DFT results

According to r²SCAN, AgSrSF [P4/nmm] has a calculated density of 5.43 g/cm³, an energy above the convex hull of competing phases of -16 meV atom⁻¹ and a cohesive energy of the solid of 4.39 eV/atom.
In the lab, GaSI (phase not stated) shows a density of 3.74 g/cm³. According to optB86b-vdW, GaSI [Pca2_1] has a calculated density of 4.18 g/cm³ and an energy above the convex hull of competing phases of -11 meV atom⁻¹.
According to r²SCAN+rVV10, Al2MgSiN4 [Pmn2_1] has a calculated density of 3.22 g/cm³, an energy above the convex hull of competing phases of 4 meV atom⁻¹ and a cohesive energy of the solid of 5.71 eV/atom.
At the r²SCAN level, FeTi4Sb2 [I4/mcm] shows a calculated density of 6.26 g/cm³, an energy above the convex hull of competing phases of 33 meV atom⁻¹, a cohesive energy of the solid of 4.53 eV/atom and a D(E_F) of 0.56 per eV per atom.